When Ir4EuSrGe4 (Cmmm) is calculated with MACE-MPA-0 (machine-learned potential), the shear modulus (Hill average) is 54.97 GPa, the Young's modulus (Hill average) is 137.4 GPa, the highest zone-centre vibration of the computed cell is 228.0 cm⁻¹, the energy of mixing from EuIr2Ge2 and SrIr2Ge2 in the I4/mmm structure is 5.441 meV/atom, the Poisson's ratio (Hill average) is 0.250 and the longitudinal speed of sound in a polycrystal is 3.842 km/s.
We ran vdW-DF-C09 on SnLiP (P3m1) and found that its shear modulus (Hill average) is 13.90 GPa, its Young's modulus (Hill average) is 36.02 GPa, its elastic constant C11 is 83.91 GPa, its elastic constant C12 is 26.96 GPa, its elastic constant C13 is 12.62 GPa and its elastic constant C33 is 30.10 GPa.